Simulation summary

Calculations on Re on Si's site in alpha-quartz SiO2 (space group P3221) (charge -1, spin 2, about C2 symmetry, nucleus: Re with 4 O at 1.95 to 1.98 Å, part of the defect and with the most spin) with hybrid DFT (HSE06) (remark: transition-metal guests' couplings missed their lab check; the ground state is unsure; the orbital term is left out, and may be large) yield an isotropic ¹⁸⁷Re hyperfine coupling a of 973 MHz and an axial ¹⁸⁷Re hyperfine coupling b (A∥ = a + 2b) of -7.17 MHz.